DFT results

We ran r²SCAN+rVV10 on C18H24N4O8S2 in P-1 and found that its elastic constant C45 is -4.6 GPa, its elastic constant C46 is -2.0 GPa and its elastic constant C56 is 3.1 GPa.

When Mo6ZrRb8O24 in C2/m is calculated with DFT-r2SCAN, the elastic constant C46 is 1.3 GPa.

We ran DFT-r2SCAN on Al5Rh6Sc in Cmmm and found that its elastic constant C11 is 341 GPa, its elastic constant C12 is 122 GPa, its elastic constant C13 is 143 GPa, its elastic constant C22 is 345 GPa, its elastic constant C23 is 140 GPa and its elastic constant C33 is 319 GPa.

We ran r²SCAN+rVV10 on BiSr4Te3 in Pm-3m and found that its elastic constant C11 is 82.3 GPa, its elastic constant C12 is 9.7 GPa and its elastic constant C44 is 9.3 GPa.